First-principles data

| Compound | Space group | System | Method | Remark | Result | experiment |
|---|---|---|---|---|---|---|
| BiHf₂Pb₂Sr₂ | Cc | - | PET-OMAD-S (machine-learned potential) | without LO-TO splitting | maximum zone-center phonon frequency (no LO-TO splitting) 159 cm^-1 | - |
| SnGeO4 | Cmmm | - | DFT (PBEsol) | - | bulk modulus B 210 GPa | - |
| cubic perovskite BaO₃Sn | - | - | DFT (PBE) | - | bulk modulus B 132 GPa | bulk modulus 145.87 GPa (cubic, ceramic, 298 K, about 95% dense, derived from measured E and G) |
| AlAsGa₂Sb₂ | Imm2 | +4.5% shear, axes [001] and [100] | HSE06@PBE | - | computed bandgap energy 0.00 eV | - |
| MoS₂Se₂W | P6̄m2 | - | PBE+D3(BJ) | - | elastic modulus C13 11.66 GPa; elastic modulus C33 65.05 GPa; elastic modulus C44 21.75 GPa; Poisson's ratio νH in the Hill approximation 0.199 | - |
| AlGa | P4/mmm | at 4 GPa | DFT-LDA | - | computed bandgap energy 0.00 eV | - |
| AgGaSeTe | P4/mmm | - | PET-OMAD-S (machine-learned potential) | - | lowest zone-centre optic mode frequency (negative when imaginary) -56.96 cm^-1 | - |
| MgNiO2 | P3m1 | - | SevenNet-0 (machine-learned potential) | - | lowest zone-centre optic mode frequency (negative when imaginary) 78.63 cm^-1 | - |